{"compound": "Sc3VO4Br4", "space_group": "Fmm2", "system": "6 GPa", "method": "rVV10", "lowest Γ-point phonon frequency excluding acoustic modes (imaginary reported as negative) [cm⁻¹]": 52.93}
{"compound": "AgGeNO", "space_group": "Pmc21", "method": "mBEEF", "volume [Å³/atom]": 15.0}